Crystal	System	Theory	Remark	Fermi contact hyperfine coupling of ³⁹K [MHz]	b for ³⁹K (A∥ = a + 2b) [MHz]
wurtzite GaN	potassium replacing gallium, charge +1, spin 3/2, about Cs symmetry, nucleus: K with 5 N at 2.36 to 3.20 Å, part of the defect, 2.36 Å from the atom with the most spin	DD-PBE0 on HSE06 geometries	a state with opposed spins is lower; the ground state is unsure; the isotropic part lacks core polarization	14.3	-1.37